DFT results

Calculations on Ta on an AlGaAs₂(001) substrate with r2SCAN yield a γ_int of 0.748 J/m^2.
With r2SCAN, we obtain for PtGa₂ on an AlSb(110) substrate a γ_int of 0.540 J/m^2.
With r2SCAN, we obtain for Pt₂Ge on an InAlAs₂(110) substrate a γ_int of 0.358 J/m^2.
Calculations on Mg on a GaSb(110) substrate with r2SCAN yield a γ_int of 0.0580 J/m^2.
Calculations on Li on Cd2SeTe(110) with r2SCAN yield a γ_int of -3.94 J/m^2.
With r2SCAN, we obtain for Cu on a Ga₂AsP(001) substrate a γ_int of 1.26 J/m^2.
Calculations on the Au/Mo interface with r2SCAN yield a γ_int of 0.828 J/m^2 and an ideal work of separation of 3.09 J/m^2.
Calculations on Ni₂Si on a Ga₂AsP(110) substrate with r2SCAN yield a γ_int of 1.45 J/m^2.